| formula | symmetry | system | theory | remark | result |
|---|---|---|---|---|---|
| WC-type tantalum nitride | - | Zn atom occupying a Ta lattice site | PBEsol | not checked against measurements | trace of the relaxation volume tensor -0.4 Å3; local magnetic moment on the solute atom 0.0 Bohr magnetons; ΔM_tot (defective minus pristine cell) 0.0 Bohr magnetons; biaxial strain coefficient of the formation energy, (001) plane, tensile strain positive -47 meV/%; strain coefficient of the formation energy for uniaxial stress along [100], tension positive -16 meV/% |
| zinc oxide (ZnO) | - | vacancy-Ti pair (V_Zn–Ti_Zn), at the lowest point of the migration energy curve | HSE06 | a rival form or path lies close; not checked against measurements | V_rel (q = 0) 4.0 Å3 |
| aluminum nitride (AlN) | - | Tc atom occupying an Al lattice site, most stable geometry for each charge state | r²SCAN | not checked against measurements | relaxation volume (charge state +1, electron reservoir at the VBM) 4.2 Å3; ΔV_rel (q = +1, EF = EC) 10.9 Å3; formation energy shift per percent of tensile biaxial (001) strain, q = +1, at EF = EV -50 meV/%; lowest slope of formation energy vs. tensile strain among defect orientations, uniaxial stress along [100], charge +1, Fermi level at the valence band maximum -23 meV/%; max. dE_f/dε over orientations (uniaxial stress ∥ [100], tensile ε > 0, q = +1, EF = E_VBM) -7 meV/% |
| hafnium oxide (HfO2) | Pca21 | Mg atom occupying a Hf lattice site, most stable geometry for each charge state | HSE06 | not checked against measurements | relaxation volume (charge state -2, electron reservoir at the VBM) 2.5 Å3; ΔV_rel (q = -2, EF = EC) -0.3 Å3; formation energy shift per percent of tensile biaxial (001) strain, q = -2, at EF = EV -24 meV/%; formation energy change per unit tensile strain under [100] uniaxial stress, q = -2, EF at the valence band maximum 28 meV/% |